| compound | symmetry | case | theory | result |
|---|---|---|---|---|
| tetragonal RuSn2 | I4/mcm, No. 140 | point defect In_Sn, substituted fraction x = 1/16 | DFT-r2SCAN | energy of substitution 0.1 eV |
| monoclinic In4Ga3P6As | Cm, No. 8 | - | DFT-PBEsol | unit-cell parameter a 6.998 Å; unit-cell edge length b 4.041 Å; length of lattice vector c 23.34 Å |
| orthorhombic lithium ozonide (LiO3) | Imm2, No. 44 | - | DFT-HSE06 | average DOS within approximately ±0.2 eV of the Fermi level 0.132 states/eV per atom |
| tetragonal MnGe2 | I4/mcm, No. 140 | (101) surface plane, film thickness 13.2 Å | r2SCAN+rVV10 | average DOS within approximately ±0.2 eV of the Fermi level 0.465 states/eV per atom; spin polarization near the Fermi level -8.98 %; maximum spin magnetic moment on a single atom 3.321 μB |